First-principles data

Crystal	Space group	Method	Computed largest energy gap near the Fermi level [eV]	Computed energy separation between the highest filled and lowest empty states [eV]
Cs₂BeO₂	C2/m	DD-r²SCANH	5.278	5.278